DFT results

Calculations on TiCo₃ (space group Fm-3m, cubic) with r²SCAN yield a formation enthalpy of -0.18 eV/atom.

With r²SCAN, we obtain for Nb2AuC (space group P63/mmc) (+3% biaxial strain in the (11-20) plane, other dimensions held) a calculated band gap Eg of 0.00 eV.

Calculations on CaGe₄O₄ (space group I4₁/amd, tetragonal) with BEEF-vdW (remark: doubtful: it relaxed to a cell whose proportions differ from the given one's by over 8%) yield a cell volume per atom of 24.3 Å3/atom.

With GGA-PBEsol, we obtain for thortveitite-type Co₂P₂O₇ (two-up, one-down spin sequence) a magnetic moment of 0.18 μB/atom.

Calculations on UNi₂P₂ (space group P4/nmm, tetragonal) with r²SCAN yield a formation enthalpy of -0.89 eV/atom.

Calculations on Ir₂Co₈Ni (space group C2/m, monoclinic) with PET-OMat-S (machine-learned potential) yield a lowest zone-centre optic mode frequency (negative when imaginary) of 108.0 1/cm.

Calculations on Ba₆MoWO₁₂ (space group R-3, rhombohedral) (-1% isotropic strain within the (10-10) plane) with r²SCAN yield a strain energy of 1.565 meV/atom and a mean in-plane stress σ∥ (positive = tensile) of -1.182 GPa.

With v2-sregTM, we obtain for CoNiW₂P₄ (space group P-3m1, trigonal) an electronic density of states near the Fermi level (within about 0.2 eV) of 0.321 states/eV per atom.

Calculations on Pb₂Sn₂HgS₅ (space group Cm, monoclinic) (Cm-ordered, unlike-pair fraction 38%) with SevenNet-0 (machine-learned potential) yield a cell volume per atom of 26.6 Å3/atom.

With r²SCAN, we obtain for BaCaO₂ (space group P4/mmm, tetragonal) a Voigt–Reuss–Hill shear modulus of 48.93 GPa, an E_VRH of 124.0 GPa, a C11 of 150.8 GPa, a C12 of 60.77 GPa and a C13 of 52.68 GPa.

With MS0, we obtain for Ga₄AsBi₃ (space group R3m, rhombohedral) an electronic density of states near the Fermi level (within about 0.2 eV) of 0.104 states/eV per atom.

Calculations on TaPt3 (space group Pmmn) with GGA-PBEsol yield an electronic density of states near the Fermi level (within about 0.4 eV) of 0.537 states/eV per atom, a Voigt–Reuss–Hill shear modulus of 103.3 GPa, an E_VRH of 277.3 GPa, a polycrystalline Poisson's ratio ν (Hill average) of 0.342, a vL (polycrystal) of 4.561 km/s and an aggregate shear-wave velocity VS of 2.234 km/s.

With DD-r2SCANH, we obtain for SbNO2F6 (space group Cmmm) a threshold energy for strong absorption (10 per micrometer) of 10.68 eV, a reflectance at 589 nm of 2.538 %, a refractive index at 589 nm of 1.379, an absorption index k at 589 nm of 0.000, a refractive index at 193 nm of 1.427 and an absorption index k at 193 nm of 0.000.

With PET-OMAD-S (machine-learned potential), we obtain for Li₃AgY₄Se₈ (space group P-3m1, trigonal) a formation enthalpy of -1.57 eV/atom.

With TM, we obtain for Tl₂SeCl₄Br₂ (space group I4/mmm, tetragonal) (-3% isotropic strain within the (001) plane) (remark: doubtful) a harmonic mean of the directional hole effective masses of 1.587 mₑ.

Calculations on Hf6PtAl2 (space group P-62m) (+1.6% uniaxial strain along [1-100]) with SevenNet-l3i5 (machine-learned potential) yield a strain energy of 1.219 meV/atom and an axial stress under uniaxial loading (tensile positive) of 1.220 GPa.

Calculations on Ge₉Sn (space group I-4, tetragonal) (under biaxial strain of +1.6% in the (001) plane, other dimensions fixed) with PBEsol+SOC yield an electronic density of states near the Fermi level (within about 0.2 eV) of 0.025 states/eV per atom.

Calculations on BaAu₄Se₃ (space group Cmcm, orthorhombic) with MACE-MPA-0 (machine-learned potential) yield a cell volume per atom of 24.7 Å3/atom.

With GGA-PBEsol, we obtain for wurtz-stannite Cu₂HgSiSe₄ a cell volume per atom of 22.1 Å3/atom.

Calculations on Pt2CuAl4 (space group R-3m) with HSE06 yield a calculated band gap Eg of 0.00 eV.

With GGA-PBEsol, we obtain for Rh5TlAl4 (space group P4/mmm) a formation enthalpy of -0.86 eV/atom.

Calculations on Ti₆In₂N (space group P-3m1, trigonal) with r2SCAN+SOC yield a cell volume per atom of 16.2 Å3/atom.

Calculations on In₂S (space group P6₃/mmc, hexagonal) with LDA yield a cell volume per atom of 24.2 Å3/atom.

With TASK, we obtain for Mg₃CdS₄ (space group P-43m, cubic) a calculated band gap Eg of 4.52 eV.

Calculations on Mn₅Fe₂Ni₇ (space group P4/mmm, tetragonal) with r²SCAN yield a magnetic moment of 2.26 μB/atom.

Calculations on Sc₂Ni₂Zn (space group Immm, orthorhombic) (-0.75% isotropic strain within the (010) plane) with r²SCAN yield an electronic density of states near the Fermi level (within about 0.2 eV) of 0.601 states/eV per atom, a strain energy of 1.281 meV/atom and a mean in-plane stress σ∥ (positive = tensile) of -1.494 GPa.

Calculations on CdSbO₂Cl (space group C2/m, monoclinic) with GGA-PBEsol yield a conduction-band effective mass of 0.59 mₑ.

Calculations on Zn₃SeTe₂ (space group C222, orthorhombic) (-1.5% isotropic strain within the (001) plane) with HSE06 yield a calculated minimum direct energy gap of 1.383 eV, a harmonic mean of the directional hole effective masses of 0.316 mₑ, a strain energy of 3.673 meV/atom and a mean in-plane stress σ∥ (positive = tensile) of -1.510 GPa.

Calculations on NiMn₂TiO₆ (space group R3, rhombohedral) with r²SCAN (remark: without LO-TO splitting) yield a highest optical phonon frequency at Γ of 659 1/cm.

With r²SCAN, we obtain for Ta3Cr4 (space group I4/mmm) a C33 of 395.5 GPa, a C44 of 52.62 GPa, a polycrystalline Poisson's ratio ν (Hill average) of 0.361, a vL (polycrystal) of 5.141 km/s, an aggregate shear-wave velocity VS of 2.395 km/s and an elastic-constant Debye temperature TD of 331.7 K.

With PET-MAD-S 1.6 (machine-learned potential), we obtain for NaHg2GaS4 (space group I-42m) (on the lattice of AgHg2GaS4) a Voigt–Reuss–Hill shear modulus of 11.52 GPa, an E_VRH of 32.43 GPa, a C11 of 69.46 GPa, a C12 of 57.54 GPa, a C13 of 52.30 GPa and a C33 of 62.29 GPa.

With HSE06, we obtain for K₃NaNb₄O₁₂ (space group Im-3m, cubic) a calculated band gap Eg of 2.85 eV.